r2SCAN+U predicts that Mg2NiTa2O8 (C2/c) has a width of the fully spin-polarized energy window below the VBM of 0.38 eV and an energy separation between the spin-up and spin-down conduction band minima of 0.61 eV.

r2SCAN+U gives Ca2CrMoO6 (P21/c) a b-axis electron effective mass of 0.96 m0, an electron mass parallel to the a-axis of 1.3 m0 and an out-of-plane (⊥ ab) electron effective mass m* of 11 m0.